When tetragonal Zr₂TiO₆ (space group P4₂/mnm, No. 136) is calculated with r²SCAN, the number of electrons in occupied 4d states per Zr atom is 1.7, the mean energy of the filled zirconium 4d states measured from the valence band edge is -3.45 eV, the number of electrons in occupied 3d states per Ti atom is 1.9, the mean energy of the filled titanium 3d states measured from the valence band edge is -3.45 eV, the number of electrons in occupied 2p states per O atom is 4.9 and the mean energy of the filled oxygen 2p states measured from the valence band edge is -2.46 eV.
When monoclinic La₃NiC₄ (space group C2/m, No. 12) is calculated with r²SCAN, the number of electrons in occupied 5d states per La atom is 2.0, the mean energy of the filled lanthanum 5d states measured from the Fermi level is -2.75 eV, the number of electrons in occupied 4f states per La atom is 0.2, the mean energy of the filled lanthanum 4f states measured from the Fermi level is -2.36 eV, the number of electrons in occupied 3d states per Ni atom is 8.7 and the mean energy of the filled nickel 3d states measured from the Fermi level is -3.01 eV.